DFT results

N2O5Zr4 (space group I4cm, tetragonal) | r²SCAN | highest longitudinal piezoelectric constant e 0.21 C/m2 | maximum longitudinal piezoelectric strain coefficient 0.9 pC/N | maximum shear piezoelectric coefficient d 2.3 pC/N | magnitude of the hydrostatic piezoelectric strain constant 0.3 pC/N | max. longitudinal piezo voltage constant g 3.9 mV m/N | largest squared thickness coupling factor 0.1 %
half-Heusler NiSnTh | r²SCAN | highest longitudinal piezoelectric constant e 0.76 C/m2 | maximum longitudinal piezoelectric strain coefficient 10.5 pC/N | maximum shear piezoelectric coefficient d 18.2 pC/N | magnitude of the hydrostatic piezoelectric strain constant 0.0 pC/N | max. longitudinal piezo voltage constant g 37.2 mV m/N | largest squared thickness coupling factor 1.4 %
bismuth titanium vanadium oxide Bi6TiV2O16 (space group C2, monoclinic) | r²SCAN | highest longitudinal piezoelectric constant e 2.26 C/m2 | maximum longitudinal piezoelectric strain coefficient 25.1 pC/N | magnitude of the hydrostatic piezoelectric strain constant 27.3 pC/N | max. longitudinal piezo voltage constant g 69.2 mV m/N | largest squared thickness coupling factor 11.4 % | maximum squared thickness-shear coupling factor 11.1 %
cadmium zinc selenide CdZnSe2 (space group Cm, monoclinic) | r2SCAN+rVV10 and r2SCAN | highest longitudinal piezoelectric constant e 0.19 C/m2 | maximum longitudinal piezoelectric strain coefficient 3.2 pC/N | maximum shear piezoelectric coefficient d 5.9 pC/N | magnitude of the hydrostatic piezoelectric strain constant 0.2 pC/N | max. longitudinal piezo voltage constant g 37.4 mV m/N | largest squared thickness coupling factor 0.4 %
F3MoO (space group Cm, monoclinic) | r2SCAN+U+rVV10 and HSE06 | highest longitudinal piezoelectric constant e 5.50 C/m2 | maximum longitudinal piezoelectric strain coefficient 28.7 pC/N | maximum shear piezoelectric coefficient d 30.8 pC/N | magnitude of the hydrostatic piezoelectric strain constant 15.2 pC/N | max. longitudinal piezo voltage constant g 72.3 mV m/N | largest squared thickness coupling factor 39.1 %
AsCa2O7V (space group Cm, monoclinic) | r²SCAN | highest longitudinal piezoelectric constant e 0.26 C/m2 | maximum longitudinal piezoelectric strain coefficient 1.8 pC/N | maximum shear piezoelectric coefficient d 3.2 pC/N | magnitude of the hydrostatic piezoelectric strain constant 0.8 pC/N | max. longitudinal piezo voltage constant g 24.2 mV m/N | largest squared thickness coupling factor 0.5 %
calcium yttrium sulfide CaY4S7 (space group Cm, monoclinic) | r²SCAN | highest longitudinal piezoelectric constant e 1.62 C/m2 | max. longitudinal piezo voltage constant g 84.7 mV m/N | maximum effective transverse piezoelectric coefficient e31,f 1.89 C/m2
AgAlGeSe4 (space group I-4) | r2SCAN+rVV10 and r2SCAN | highest longitudinal piezoelectric constant e 0.18 C/m2 | maximum longitudinal piezoelectric strain coefficient 3.9 pC/N | maximum shear piezoelectric coefficient d 7.9 pC/N | magnitude of the hydrostatic piezoelectric strain constant 0.0 pC/N | max. longitudinal piezo voltage constant g 47.8 mV m/N | largest squared thickness coupling factor 0.6 %
P2O5 (space group Fdd2) | r²SCAN | highest longitudinal piezoelectric constant e 0.40 C/m2 | maximum longitudinal piezoelectric strain coefficient 17.2 pC/N | maximum shear piezoelectric coefficient d 36.4 pC/N | magnitude of the hydrostatic piezoelectric strain constant 9.7 pC/N | max. longitudinal piezo voltage constant g 380 mV m/N | largest squared thickness coupling factor 9.5 %
LaWN3 (space group R3c) | r²SCAN | highest longitudinal piezoelectric constant e 7.50 C/m2 | maximum longitudinal piezoelectric strain coefficient 169 pC/N | maximum shear piezoelectric coefficient d 343 pC/N | magnitude of the hydrostatic piezoelectric strain constant 17.3 pC/N | max. longitudinal piezo voltage constant g 85.1 mV m/N | largest squared thickness coupling factor 32.6 %
aluminum chromium molybdenum oxide AlCrMoO6 (space group P42nm, tetragonal) | r2SCAN+U and HSE06 | highest longitudinal piezoelectric constant e 0.61 C/m2 | maximum longitudinal piezoelectric strain coefficient 2.1 pC/N | maximum shear piezoelectric coefficient d 4.7 pC/N | magnitude of the hydrostatic piezoelectric strain constant 1.2 pC/N | max. longitudinal piezo voltage constant g 10.4 mV m/N | largest squared thickness coupling factor 0.5 %
barium cobalt ruthenium oxide BaCoRuO6 (space group P312, trigonal) | r2SCAN+U and HSE06 | highest longitudinal piezoelectric constant e 0.26 C/m2 | maximum longitudinal piezoelectric strain coefficient 3.7 pC/N | maximum shear piezoelectric coefficient d 8.7 pC/N | magnitude of the hydrostatic piezoelectric strain constant 0.0 pC/N | max. longitudinal piezo voltage constant g 26.7 mV m/N | largest squared thickness coupling factor 0.2 %
sodium lithium beryllium fluoride Na2LiBe2F7 (space group P-421m, tetragonal) | r²SCAN | highest longitudinal piezoelectric constant e 0.10 C/m2 | magnitude of the hydrostatic piezoelectric strain constant 0.0 pC/N | largest squared thickness coupling factor 0.2 %
CaLaMgNbO6 (space group Cm, monoclinic) | r²SCAN | highest longitudinal piezoelectric constant e 0.89 C/m2 | maximum longitudinal piezoelectric strain coefficient 7.1 pC/N | maximum shear piezoelectric coefficient d 19.6 pC/N | magnitude of the hydrostatic piezoelectric strain constant 1.7 pC/N | max. longitudinal piezo voltage constant g 16.3 mV m/N | largest squared thickness coupling factor 0.7 %
barium platinum oxide BaPtO3 (space group P63mc, hexagonal) | r²SCAN | highest longitudinal piezoelectric constant e 1.36 C/m2 | maximum longitudinal piezoelectric strain coefficient 15.2 pC/N | maximum shear piezoelectric coefficient d 31.6 pC/N | magnitude of the hydrostatic piezoelectric strain constant 15.3 pC/N | max. longitudinal piezo voltage constant g 119 mV m/N | largest squared thickness coupling factor 6.7 %
Ca2BiNbO6 (space group Cmc21) | r²SCAN | highest longitudinal piezoelectric constant e 0.08 C/m2 | maximum longitudinal piezoelectric strain coefficient 2.0 pC/N | maximum shear piezoelectric coefficient d 11.2 pC/N | magnitude of the hydrostatic piezoelectric strain constant 5.0 pC/N | max. longitudinal piezo voltage constant g 17.8 mV m/N | largest squared thickness coupling factor 0.2 %